At the r2SCAN level, Y4Ir2Ga [R-3m, #166] shows an absorptive part ε_2 of the interband dielectric function averaged from 800 to 2500 nm of 30.
According to r²SCAN+rVV10, AuIn2Te4 [P3m1, #156] has an absorptive part ε_2 of the interband dielectric function averaged from 800 to 2500 nm of 11.
According to r2SCAN, CaGa2Al [Pnma, #62] has an absorptive part ε_2 of the interband dielectric function averaged from 800 to 2500 nm of 21.
At the r2SCAN level, LaRh3Ge2 [P6/mmm, #191] shows an absorptive part ε_2 of the interband dielectric function averaged from 800 to 2500 nm of 30.
According to r2SCAN, Nb2Ni3Ru3 [Pmmm, #47] has an absorptive part ε_2 of the interband dielectric function averaged from 800 to 2500 nm of 51.
At the r2SCAN level, TiNbNi2Si4 [P4mm, #99] shows an absorptive part ε_2 of the interband dielectric function averaged from 800 to 2500 nm of 34.
At the r²SCAN+rVV10 level, LaY2ScAs4 [P2/m, #10] shows an absorptive part ε_2 of the interband dielectric function averaged from 800 to 2500 nm of 8.4.
At the r2SCAN level, Sr3Cu2Si3 [Cmcm, #63] shows an absorptive part ε_2 of the interband dielectric function averaged from 800 to 2500 nm of 17.
At the r2SCAN level, Y2Cu2Si3 [Cmcm] shows an absorptive part ε_2 of the interband dielectric function averaged from 800 to 2500 nm of 24.
According to r2SCAN, Ca3Zn8Al [R3m] has an absorptive part ε_2 of the interband dielectric function averaged from 800 to 2500 nm of 67.
According to r2SCAN, Ba3Zn3Ga2 [Cmcm, #63] has an absorptive part ε_2 of the interband dielectric function averaged from 800 to 2500 nm of 26.
According to r2SCAN, LaYZn2In2 [P-3m1, #164] has an absorptive part ε_2 of the interband dielectric function averaged from 800 to 2500 nm of 27.
At the r2SCAN level, TiNi4Ga [C2/m, #12] shows an absorptive part ε_2 of the interband dielectric function averaged from 800 to 2500 nm of 42.
At the r2SCAN level, SrMg2Au2Ge2 [R-3m, #166] shows an absorptive part ε_2 of the interband dielectric function averaged from 800 to 2500 nm of 16.
At the r2SCAN level, Zr3NiGe3 [C2/m, #12] shows an absorptive part ε_2 of the interband dielectric function averaged from 800 to 2500 nm of 35.
At the r2SCAN level, Ir2MoIn [P4/mmm, #123] shows an absorptive part ε_2 of the interband dielectric function averaged from 800 to 2500 nm of 33.
At the r2SCAN level, CaNiRuGe2 [I-4m2, #119] shows an absorptive part ε_2 of the interband dielectric function averaged from 800 to 2500 nm of 24.
According to r2SCAN, SrLaAuZn [F-43m, #216] has an absorptive part ε_2 of the interband dielectric function averaged from 800 to 2500 nm of 27.
At the r2SCAN level, CaMg4Sn2 [P42/mnm, #136] shows an absorptive part ε_2 of the interband dielectric function averaged from 800 to 2500 nm of 28.
According to r2SCAN, MgSi [P21/m, #11] has an absorptive part ε_2 of the interband dielectric function averaged from 800 to 2500 nm of 8.3.
At the r2SCAN level, ZrNb3Ru4 [Pmmm, #47] shows an absorptive part ε_2 of the interband dielectric function averaged from 800 to 2500 nm of 33.
According to r2SCAN, Rh2TiIn [P4/mmm, #123] has an absorptive part ε_2 of the interband dielectric function averaged from 800 to 2500 nm of 21.
At the r2SCAN level, CoRh4Al5 [P4/mmm, #123] shows an absorptive part ε_2 of the interband dielectric function averaged from 800 to 2500 nm of 25.
According to r2SCAN, La2Pd6Cu [C2/m] has an absorptive part ε_2 of the interband dielectric function averaged from 800 to 2500 nm of 29.
At the r2SCAN level, Au2ZnAl [Cm, #8] shows an absorptive part ε_2 of the interband dielectric function averaged from 800 to 2500 nm of 42.
According to r2SCAN, MgIn4Ga4 [I4/mmm, #139] has an absorptive part ε_2 of the interband dielectric function averaged from 800 to 2500 nm of 98.
At the r2SCAN level, Hf5Sn3O [P63/mcm] shows an absorptive part ε_2 of the interband dielectric function averaged from 800 to 2500 nm of 27.
At the r2SCAN level, SmRhSi3 [I4mm, #107] shows an absorptive part ε_2 of the interband dielectric function averaged from 800 to 2500 nm of 32.
At the r2SCAN level, Ta10Ga6B [P-31m, #162] shows an absorptive part ε_2 of the interband dielectric function averaged from 800 to 2500 nm of 33.
According to r2SCAN, CaNi4In6 [I-42m] has an absorptive part ε_2 of the interband dielectric function averaged from 800 to 2500 nm of 28.
At the r2SCAN level, Sc4Rh3Al16 [P4/mmm, #123] shows an absorptive part ε_2 of the interband dielectric function averaged from 800 to 2500 nm of 34.
According to r2SCAN, ErMo2Al4 [I4/mmm, #139] has an absorptive part ε_2 of the interband dielectric function averaged from 800 to 2500 nm of 32.